Calculated properties

crystal, symmetry, method, bulk modulus K [GPa]
Zr6PdBi2, P-62m, r2SCAN meta-GGA, 114
Y5Ge2Sb2, "Cmce, no. 64", r2SCAN+rVV10, 69
Y3Pd2Zn, "P-3m1, no. 164", r2SCAN meta-GGA, 85
CoZr3S6, "R-3, no. 148", r2SCAN meta-GGA, 68